First-principles data

Task: estimate the HSE06 on r²SCAN geometries result for an O atom (bonded to 2 Ga and 1 Zn; 2.53 Å from the defect) at an O vacancy (charge +2; the missing O was bonded to 2 Ga and 1 Zn; nearest metals Zn at 1.8 Å, Ga at 2.2 Å, Ga at 2.3 Å, Zn at 2.9 Å and Zn at 3.4 Å) in InGaZnO₄ in the amorphous phase (remark: such values missed their lab check; a learned potential made the glass).
Answer: C_Q(¹⁷O) 4.62 MHz